First-principles data

* YZr3 [Pmmn]: r2SCAN meta-GGA bulk elastic modulus 77 GPa
* Ba2SrZn2Ga2 [R-3m]: r2SCAN+rVV10 bulk elastic modulus 18 GPa
* Hf3GeO8 [P-43m]: r2SCAN meta-GGA bulk elastic modulus 248 GPa
* ScZr2Zn2 [Cmcm]: r2SCAN meta-GGA bulk elastic modulus 95 GPa